PBE0-D3(BJ) on r2SCAN+rVV10 geometries gives the reaction Si-C + H2 → Si-H + H-C of one molecule with one Si-C bond in Si₃₆N₂₂C₂₈H₅₄ model of a-SiCN:H at 39 at% H (one representative site: d(Si–C) = 1.89 Å, attacked Si neighbors 1 N + 3 C, leaving C neighbors 4 Si, ∠Si–C–Si = 89°, 104°, 132° from this bond) (remark: the glass is a bond-switching model) a computed band gap E_g at Γ of the pristine host (no molecule present) of 5.49 eV, a computed Γ–Γ gap of the periodic cell at the reactant-complex geometry of 5.53 eV, a computed E_g(Γ) at the transition state of 5.06 eV and a computed band gap E_g of the simulation cell (Γ point, product) of 5.26 eV.
PBE0-D3(BJ) on r2SCAN+rVV10 geometries gives the reaction Si-C + H2O → Si-OH + H-C of one molecule with one Si-C bond in amorphous SiBCN with 8% H (modelled as Si28B24N54C8H10) (at one 1.97 Å bond picked for a low product, with the attacked Si bonded to 3 N and 1 C, and the leaving C to 4 Si at angles of 94°, 115° and 116° to the bond) (remark: the glass is a bond-switching model; this glass's gap and easiest reactions may be those of defects) a computed band gap E_g at Γ of the pristine host (no molecule present) of 3.82 eV.